Calculated properties

| Formula | System | Method | Remark | Energy relative to AbBcA BaAcB stacking [meV per unit cell] | Vertical separation between the closest atomic planes of neighboring layers [Å] |
|---|---|---|---|---|---|
| bilayer of α-In2Se3 (fourfold side down) in AbBcA AcCbA stacking | sites lettered from the bottom, anions in capitals | rev-vdW-DF2 | not checked against measurements; rough, as the gap is nearly or fully closed; a layer's own planes slip at some shifts, so it may keep its form only by symmetry; sensitive to the choice of valence shells | 100.91 | 3.785 |